{"compound": "Zn₂Ru₄ZrGe", "space_group": "P4/mmm, #123", "method": "r2SCAN", "Fermi-level DOS projected onto Zr 4d orbitals (per eV per Zr atom)": 0.21, "Fermi-level DOS projected onto Ru 4d orbitals (per eV per Ru atom)": 1.17, "Fermi-level DOS projected onto Zn 3d orbitals (per eV per Zn atom)": 0.040, "Fermi-level DOS projected onto Ge 4s orbitals (per eV per Ge atom)": 0.005, "Fermi-level DOS projected onto Ge 4p orbitals (per eV per Ge atom)": 0.15}
{"compound": "YbPdGa", "space_group": "Pnma", "method": "r2SCAN", "Fermi-level DOS projected onto Yb 5d orbitals (per eV per Yb atom)": 0.51, "Fermi-level DOS projected onto Yb 4f orbitals (per eV per Yb atom)": 1.23, "Fermi-level DOS projected onto Pd 4d orbitals (per eV per Pd atom)": 0.21, "Fermi-level DOS projected onto Ga 4s orbitals (per eV per Ga atom)": 0.042, "Fermi-level DOS projected onto Ga 4p orbitals (per eV per Ga atom)": 0.72}
{"compound": "CuRh₉Fe₂", "space_group": "P4/mmm, #123", "method": "r2SCAN", "Fermi-level DOS projected onto Fe 3d orbitals (per eV per Fe atom)": 0.40, "Fermi-level DOS projected onto Rh 4d orbitals (per eV per Rh atom)": 1.01, "Fermi-level DOS projected onto Cu 3d orbitals (per eV per Cu atom)": 0.35}
{"compound": "Zn₆ZrMg₅", "space_group": "Cmmm, #65", "method": "r2SCAN", "Fermi-level DOS projected onto Zr 4d orbitals (per eV per Zr atom)": 1.24, "Fermi-level DOS projected onto Zn 3d orbitals (per eV per Zn atom)": 0.007}